Computed values

diamond cubic Si (Fd-3m), interstitial B, charge -1, C1 but nearly Cs symmetry, local vibrational mode: the 3rd highest of 3
functional: r²SCAN
remark: less sure, as it changed much in a smaller cell
fraction of the mode's kinetic energy on a nearby Si atom (largest contribution among 3 such atoms): 0.33
fraction of the mode's kinetic energy on a Si atom 1.94 Å from the defect's B atom: 0.16
kinetic energy distribution (KED) fraction for the B atom in the defect: 0.13
squared amplitude of the normalised mass-weighted eigenvector on a nearby Si atom (2nd largest value among 3 such atoms): 0.09
fraction of the mode's kinetic energy on a nearby Si atom (3rd largest contribution among 3 such atoms): 0.09
fraction of the mode's kinetic energy on a Si atom 2.00 Å from the defect's B atom: 0.05

4H-SiC, H–Ga defect pair (H$_{i}$–Ga$_{Si}$), 4H polytype, charge 0, C1 symmetry, local vibrational mode: the 3rd highest of 3, a bend or wag of H across its bond to C, in a phonon gap
functional: r²SCAN
kinetic energy distribution (KED) fraction for the H atom in the defect: 0.52
mode KE fraction on one nearby Si: 0.08
inclination to the c axis of the motion of the hydrogen atom in the defect: 42 degrees